Calculated properties

Formula; Case; Theory; Remark; Molecular adsorption energy (negative if bound) [eV]
bare (110) face of molybdenum; "Mo(CO)6 adsorbed on a full inhibitor layer of aniline (bound by aniline → C6H6N* + ½ H2; 2.6 per nm²), less one molecule per cell,, 1.54 nm² of surface per supercell"; r²SCAN+rVV10; not checked against measurements; -0.65
bare (0001) face of ruthenium; "(cyclopentadienyl)tris(dimethylamido)hafnium adsorbed on a full inhibitor layer of trimethylamine (bound by NMe3 → C3H8N* + ½ H2; 3.2 per nm²), less one molecule per cell,, 1.57 nm² of surface per supercell"; r²SCAN+rVV10; not checked against measurements; -1.07